First-principles data

clean Cu(111) surface, reaction Co(CO)3(NO) → Co(CO)3* + NO* at a full inhibitor layer of butanethiol (bound by BuSH → C4H9S* + ½ H2; 6.1 per nm²), 1.48 nm² cell, gas at 10 Pa by transition-state theory on optB88-vdW//r2SCAN+rVV10 (remark: not checked against measurements; from a constrained structure, not a true saddle; the inhibitors move aside, over an unknown barrier; with estimated vibrations) -> Arrhenius E_a of the reaction from the adsorbed state at 250 °C 3.61 eV, log10 of the rate constant from the adsorbed state in s⁻¹ at 250 °C -22.5, log10 of the reactive sticking coefficient at 250 °C -36.1
Si₀.₅Ge₀.₅(100) surface with each dimer's Si bearing OH and its Ge bearing H, on alternate sides of the dimer row, reaction O-[C3H9Si]* + MoCl5 → O-MoCl4* + [C3H9Si]Cl at a full inhibitor layer of (dimethylamino)trimethylsilane (bound by SiMe3(NMe2) + H* → SiC3H9* + C2H7N; 3.3 per nm²), 1.22 nm² cell, gas at 10 Pa by transition-state theory on r2SCAN+rVV10 (remark: not checked against measurements; a higher saddle may lie on the way; an electron may have moved between the precursor and the surface; from a constrained structure, not a true saddle; one random arrangement of the alloy; with estimated vibrations) -> Arrhenius E_a of the reaction from the adsorbed state at 400 °C 3.83 eV, log10 of the pre-exponential factor for the reaction from the adsorbed state in s⁻¹ at 400 °C 12.8, log10 of the rate constant from the adsorbed state in s⁻¹ at 400 °C -15.9, log10 of the reactive sticking coefficient at 400 °C -27.9
amorphous SiO2 with 4.1 OH per nm², reaction O-H* + LaCp3 → O-La(C5H5)2* + CpH (LaCp3 = tris(cyclopentadienyl)lanthanum) at a full inhibitor layer of (dimethylamino)trimethylsilane (bound by SiMe3(NMe2) + H* → SiC3H9* + C2H7N; 2.8 per nm²), less one molecule per cell,, 1.45 nm² cell, gas at 10 Pa by transition-state theory on optB88-vdW//r2SCAN+rVV10 (remark: not checked against measurements; one patch of a glass that a learned potential made; the slab has a lower form; with estimated vibrations) -> Arrhenius E_a of the reaction from the adsorbed state at 250 °C 0.54 eV, log10 of the rate constant from the adsorbed state in s⁻¹ at 250 °C 6.2, log10 of the rate constant of the reverse reaction in s⁻¹ at 250 °C 8.0, log10 of the reactive sticking coefficient at 250 °C -0.3
amorphous Si₃N₄, surface groups: 4.3 NH₂/nm² + 4.3 NH/nm², reaction N-H* + Ru(EtCp)2 → N-Ru(EtCp)* + EtCpH (Ru(EtCp)2 = bis(ethylcyclopentadienyl)ruthenium) at a full inhibitor layer of phenol (bound by phenol → C6H5O* + H*; 1.7 per nm²), 1.16 nm² cell, gas at 10 Pa by transition-state theory on HSE06-D3(BJ)//r2SCAN+rVV10 (remark: not checked against measurements; its edge-sharing tetrahedra may be unusually reactive; one patch of a glass that a learned potential made; the slab has a lower form; with estimated vibrations) -> Arrhenius E_a of the reaction from the adsorbed state at 250 °C 2.85 eV, log10 of the rate constant from the adsorbed state in s⁻¹ at 250 °C -14.6, log10 of the rate constant of the reverse reaction in s⁻¹ at 250 °C 7.1, Arrhenius activation energy for product desorption into the gas phase at 250 °C 0.65 eV, log10 k_des (k_des in s⁻¹) for the gaseous product at 250 °C 12.2, log10 of the reactive sticking coefficient at 250 °C -22.3
amorphous MoO3 with 4.1 OH per nm² (a model of molybdenum's native oxide), reaction O-H* + MoO2Cl2 → O-MoO2Cl* + HCl at a full inhibitor layer of acetic acid (bound by AcOH + OH* → C2H3O2* + H2O; 4.1 per nm²), less one molecule per cell,, 1.46 nm² cell, gas at 10 Pa by transition-state theory on optB88-vdW//r2SCAN+rVV10 (remark: not checked against measurements; a structure isn't fully relaxed; from a constrained structure, not a true saddle; one patch of a glass that a learned potential made; the reference layer relaxed to a lower form; with estimated vibrations) -> Arrhenius E_a of the reaction from the adsorbed state at 400 °C 0.39 eV, log10 of the rate constant from the adsorbed state in s⁻¹ at 400 °C 10.3, log10 of the reactive sticking coefficient at 400 °C -3.0
clean Rh(111) surface, reaction Ru(tmm)(CO)3 → C7H5O3Ru* + H* (by C-H scission; Ru(tmm)(CO)3 = tricarbonyl(trimethylenemethane)ruthenium) at a full inhibitor layer of (dimethylamino)trimethylsilane (bound by SiMe3(NMe2) → SiC5H14N* + ½ H2; 2.0 per nm²), less one molecule per cell,, 0.99 nm² cell, gas at 10 Pa by transition-state theory on r2SCAN+rVV10 (remark: not checked against measurements; crowded by its periodic images; r2SCAN+rVV10's magnetism here may be an artefact; with estimated vibrations) -> Arrhenius E_a of the reaction from the adsorbed state at 250 °C 0.56 eV, log10 of the pre-exponential factor for the reaction from the adsorbed state in s⁻¹ at 250 °C 13.1, log10 of the rate constant from the adsorbed state in s⁻¹ at 250 °C 7.7
amorphous HfO2 with 6.7 OH per nm², reaction O-H* + HfCl4 → O-HfCl3* + HCl at a full inhibitor layer of 1,3-dimethylimidazol-2-ylidene (bound by IMe + H* → C5H9N2*; 0.8 per nm²), 1.19 nm² cell, gas at 10 Pa by transition-state theory on rev-vdW-DF2//r2SCAN+rVV10 (remark: not checked against measurements; from a constrained structure, not a true saddle; one patch of a glass that a learned potential made; the products lie above the transition state; with estimated vibrations) -> Arrhenius E_a of the reaction from the adsorbed state at 250 °C 1.33 eV, log10 of the rate constant from the adsorbed state in s⁻¹ at 250 °C 0.3, log10 of the reactive sticking coefficient at 250 °C 0.0
clean Ru(0001) surface, reaction Ru(acac)3 → C15H20O6Ru* + H* (by C-H scission; Ru(acac)3 = tris(acetylacetonato)ruthenium) at a full inhibitor layer of butanethiol (bound by BuSH → C4H9S* + ½ H2; 5.7 per nm²), less one molecule per cell,, 1.57 nm² cell, gas at 10 Pa by transition-state theory on r2SCAN+rVV10 (remark: not checked against measurements; with estimated vibrations) -> Arrhenius E_a of the reaction from the adsorbed state at 250 °C 1.46 eV, log10 of the pre-exponential factor for the reaction from the adsorbed state in s⁻¹ at 250 °C 9.0, log10 of the rate constant from the adsorbed state in s⁻¹ at 250 °C -5.0, log10 of the reactive sticking coefficient at 250 °C -17.0
clean C54-TiSi₂(001), reaction Hf(NMe2)4 → C8H23HfN4* + H* (by C-H scission; Hf(NMe2)4 = tetrakis(dimethylamido)hafnium), 1.57 nm² cell, gas at 10 Pa by transition-state theory on optB88-vdW//r2SCAN+rVV10 (remark: r2SCAN+rVV10 missed its lab check on sticking probabilities; the slab has a lower form) -> Arrhenius E_a of the reaction from the adsorbed state at 250 °C 0.87 eV, log10 of the rate constant from the adsorbed state in s⁻¹ at 250 °C 4.3, log10 of the rate constant of the reverse reaction in s⁻¹ at 250 °C 11.7
amorphous TiO₂ surface with 4.1 OH groups per nm² after tetrakis(dimethylamido)molybdenum reacts with O-H* to form O-Mo(NMe2)3* and release dimethylamine, reaction Mo(NMe2)3* + H2 → MoH(NMe2)2* + HNMe2, 1.46 nm² cell, gas at 10 Pa by transition-state theory on rev-vdW-DF2//r2SCAN+rVV10 (remark: not checked against measurements; a lower path may exist; one patch of a glass that a learned potential made; the precursor's own reaction is doubtful) -> Arrhenius E_a of the reaction from the adsorbed state at 250 °C 0.79 eV, log10 of the rate constant from the adsorbed state in s⁻¹ at 250 °C 2.0, log10 of the rate constant of the reverse reaction in s⁻¹ at 250 °C 7.3, lg(r_f / s⁻¹) per site, reverse reaction excluded, T = 250 °C -5.5
(0001) facet of wurtzite-type ZnO bearing 5.6 bridging hydroxyl (OH) groups per square nanometer, reaction Mo(CO)6 → Mo(CO)5* + CO, 1.08 nm² cell, gas at 10 Pa by transition-state theory on HSE06-D3(BJ)//r2SCAN+rVV10 (remark: r2SCAN+rVV10 missed its lab check on sticking probabilities; the polar slab has an unscreened field) -> Arrhenius E_a of the reaction from the adsorbed state at 250 °C 0.94 eV, log10 of the rate constant from the adsorbed state in s⁻¹ at 250 °C 4.0, log10 of the rate constant of the reverse reaction in s⁻¹ at 250 °C 4.0, log10 of the reactive sticking coefficient at 250 °C -8.0
pristine (100) surface of TiN, reaction SiMe2(nOct)(NMe2) → C12H28NSi* + H* (by C-H scission, on the surface's metal atoms; SiMe2(nOct)(NMe2) = (dimethylamino)dimethyl(octyl)silane), 1.78 nm² cell, gas at 10 Pa by transition-state theory on r2SCAN+rVV10 (remark: this method missed its lab check on sticking probabilities; crowded by its periodic images; with estimated vibrations) -> Arrhenius E_a of the reaction from the adsorbed state at 250 °C 1.65 eV, log10 of the pre-exponential factor for the reaction from the adsorbed state in s⁻¹ at 250 °C 12.9, log10 of the rate constant from the adsorbed state in s⁻¹ at 250 °C -3.0, log10 of the rate constant of the reverse reaction in s⁻¹ at 250 °C 1.4, log10 of the reactive sticking coefficient at 250 °C -7.0